DFT results

Calculations on C16H16N2S4 (P-1) with r2SCAN+D3(BJ) (remark: doubtful) yield a directionally averaged hole effective mass (harmonic mean) of 6.391 m0.

Calculations on YSc2ZnN (P4/mmm) with r2SCAN yield a density of states N(E) averaged over approximately EF ± 0.2 eV of 0.683 states/eV per atom, an isotropic shear modulus μ (Hill approximation) of 73.59 GPa, a Hill-averaged Young's modulus of 178.0 GPa, a c11 of 189.8 GPa, a c12 of 78.90 GPa and a c13 of 40.63 GPa.

Calculations on Ti3Ru2In3 (P-62m) with MACE-MPA-0 (machine-learned potential) yield a volume of 17.6 Å³/atom.

Calculations on Gd6Cu2ZnAg3 (I4mm) with HSE06 yield a ΔEf of -0.21 eV atom⁻¹.